Computed values

* NaNb₃O₈ in #59: r2SCAN meta-GGA elastic constant (C11) 229 GPa, elastic constant (C12) 52.1 GPa, elastic constant (C13) 35.0 GPa, elastic constant (C22) 137 GPa, elastic constant (C23) 39.5 GPa, elastic constant (C33) 67.4 GPa
* Ca4Pd2AgAu in R-3m: r2SCAN meta-GGA mean Bader basin volume (Ca) 14.0 Å³, mean Bader basin volume (Pd) 31.8 Å³, mean Bader basin volume (Ag) 30.3 Å³, mean Bader basin volume (Au) 33.3 Å³
* PbSnPoSe in #160: r2SCAN+rVV10 shifted to the HSE06 gap calculated onset above band gap 0.17 eV, onset of direct absorption at 10 per μm 1.04 eV, direct absorption at 589 nm 120 per μm, efficiency of an ideal solar cell 0.5 μm thick by direct absorption 3.8 %
* Cu2ZrGa in Fm-3m: r2SCAN meta-GGA nearest neighbours (Cu–Ga) 2.68 Å, nearest neighbours (Cu–Zr) 2.68 Å